{"compound": "NH₂NH(ads) on Ru(0001) with an initial EtCp coverage of 1.9 per nm²", "system": "1.59 nm² cell", "method": "rev-vdW-DF2", "smallest bond length between N of the adsorbate and Ru of the surface [Å]": 2.12, "N–H bond length in the adsorbate [Å]": 1.03, "internal N-N bond length of the adsorbate [Å]": 1.45}